## Sn2Rh (space group Cmce), +1% strain applied along the [100] axis
r²SCAN+SOC results
remark: doubtful: the average over energy may be far from the value at the Fermi level itself, and can even change the other way
D(E) averaged from about 0.4 eV below to about 0.4 eV above E_F: 0.352 states/eV per atom

## Fe3N2 (space group I4/mmm), alternating spin-up and spin-down (100) planes
PBEsol results
D(E) averaged from about 0.4 eV below to about 0.4 eV above E_F: 1.135 states/eV per atom
maximum spin magnetic moment on a single atom: 2.123 μB
energy difference E − E(FM start): 52.17 meV per Fe atom

## Al2Rh3IrW2 (space group Fmm2)
AM05 results
D(E) averaged from about 0.4 eV below to about 0.4 eV above E_F: 0.353 states/eV per atom

## SnZr4Se10 (space group C2/m)
GFN1-xTB (tight binding) results
remark: doubtful: it relaxed to a cell whose proportions differ from the given one's by over 8%
D(E) averaged from about 0.4 eV below to about 0.4 eV above E_F: 0.630 states/eV per atom

## Pt2VS2Se4 (space group P-3m1), ferromagnetic configuration
TM results
D(E) averaged from about 0.4 eV below to about 0.4 eV above E_F: 0.448 states/eV per atom
spin polarisation of the electronic states near the Fermi level: 63.53 %
maximum spin magnetic moment on a single atom: 1.481 μB

## Ni10Pd4CoFe (space group C2/m), +1% [010] uniaxial strain, lateral dimensions fixed
r2SCAN results
D(E) averaged from about 0.4 eV below to about 0.4 eV above E_F: 0.994 states/eV per atom
spin polarisation of the electronic states near the Fermi level: -66.79 %
maximum spin magnetic moment on a single atom: 3.133 μB
strain energy: 1.168 meV per atom
uniaxial tensile stress (negative in compression): 2.973 GPa

## Ag3Au8 (space group C2/m), (001) biaxial strain, ε = +3%
r²SCAN+SOC results
remark: doubtful: the k-mesh, or the interpolation on it, may be too coarse
D(E) averaged from about 0.4 eV below to about 0.4 eV above E_F: 0.262 states/eV per atom

## Ga3Fe13 (space group Amm2), pressure: 10 GPa
r2SCAN results
D(E) averaged from about 0.4 eV below to about 0.4 eV above E_F: 0.506 states/eV per atom
spin polarisation of the electronic states near the Fermi level: -32.37 %
maximum spin magnetic moment on a single atom: 2.672 μB

## Al5TaTi6 (space group P2/m)
r²SCAN-L results
D(E) averaged from about 0.4 eV below to about 0.4 eV above E_F: 0.827 states/eV per atom

## Au6In5 (space group C2/m)
BLYP results
D(E) averaged from about 0.4 eV below to about 0.4 eV above E_F: 0.338 states/eV per atom

## Mg2Ge (space group Pnma), +1.6% biaxial strain in the (001) plane
WC results
D(E) averaged from about 0.4 eV below to about 0.4 eV above E_F: 0.210 states/eV per atom

## Pt3Fe8Mn (space group Pmmm)
r2SCAN results
remark: not the ground state; doubtful: it relaxed to a cell whose proportions differ from the given one's by over 8%
D(E) averaged from about 0.4 eV below to about 0.4 eV above E_F: 0.601 states/eV per atom
spin polarisation of the electronic states near the Fermi level: -55.54 %
modulus of rigidity (Hill average): 52.42 GPa
Hill Young's modulus E_H: 143.0 GPa
maximum spin magnetic moment on a single atom: 3.874 μB
polycrystalline Poisson's ratio ν (Hill average): 0.364